First-principles data

compound & space group & functional & result \\
\hline
monoclinic Al₂Ag₄La₃ & #12 & r2SCAN & stiffness matrix element C44 21.7 GPa; stiffness matrix element C55 18.2 GPa; stiffness matrix element C66 18.2 GPa; stiffness matrix element C15 -8.8 GPa; stiffness matrix element C25 -9.2 GPa; stiffness matrix element C35 -10.9 GPa \\
monoclinic UCa₂Tl₃Te₆ & #12 & r²SCAN+rVV10 & stiffness matrix element C11 52.8 GPa; stiffness matrix element C12 16.6 GPa; stiffness matrix element C13 24.0 GPa; stiffness matrix element C22 52.5 GPa; stiffness matrix element C23 23.0 GPa; stiffness matrix element C33 52.0 GPa \\